First-principles data

Rh3GeBi2 (Cmc21), (100) surface, 17.4 Å film by r²SCAN → DOS near E$_F$ (about ±0.2 eV) 0.583 states/eV per atom
Pb$_2$Cl$_5$F (I4mm) by MGGAC → effective mass of electrons 0.43 m_0
K2PtH4 (P42/mnm), (100) surface, 13.9 Å film by HISS → valence band maximum below the vacuum level 5.85 eV
K$_2$TiNbO$_6$ (P4mm) by HSE → maximum atom-resolved spin moment 0.345 μ_B